First-principles data

MnTaO4 in P-1, neutral vacant Ta site by r2SCAN => total magnetic moment change ΔM upon vacancy formation 3 μB